DFT results

Task: estimate the HSE06 + spin-orbit coupling result for a MgSe/InP heterostructure, strained to InP (110).
Answer: VBO (first layer relative to the second layer) -1.381 eV, calculated Eg(first layer) 3.533 eV and calculated Eg(second layer) 1.384 eV